Calculated properties

| Formula | Space group | Case | Functional | Result |
|---|---|---|---|---|
| tetragonal Mg2CdTi | P4/mmm | - | TASK | density of states within about 0.4 eV of the Fermi energy 0.755 states/eV per atom |
| trigonal NiCoV2Si2 | P-3m1 | (2,2) superlattice | r²SCAN | density of states within about 0.4 eV of the Fermi energy 0.879 states/eV per atom |
| rhombohedral Rh3Zn3Ti2 | R-3m | (2,2) superlattice | PET-OMat-S (machine-learned potential) | V/N 14.6 Å³/atom |
| Cu2InAlS2Te2 | P1 | - | PBEsol | mh* (harmonic average over directions) 0.294 mₑ |